First-principles data

| Formula | System | Functional | Remark | Binding energy vs. 3 free H atoms (bound if > 0), Fermi energy at the valence-band maximum of GaN [eV] |
|---|---|---|---|---|
| near-interface V_Ga-3H complex at Al$_2$O$_3$ on GaN(0001) | d = 0.8 Å into GaN, interface 1: Ga-polar GaN(0001)/Al$_2$O$_3$ | HSE | one site in one model; the defect moves or rebonds away from this site; includes a wider rearrangement of the stack; an unsure charge correction; its depth differs with its charge; not checked against measurements | 12.01 |